{"formula": "LaAu4Zn", "sg": "F-43m", "xc": "PET-OMAD-S (machine-learned potential)", "volume [Å³/atom]": 19.9}
{"formula": "Y3Lu5O4", "sg": "C2", "xc": "HSE06", "volume [Å³/atom]": 19.2}
{"formula": "Sn2SiC", "sg": "P3m1", "xc": "PBEsol", "volume [Å³/atom]": 21.1}
{"formula": "HfTaPt10", "sg": "C2/m", "xc": "MACE-MPA-0 (machine-learned potential)", "volume [Å³/atom]": 16.0}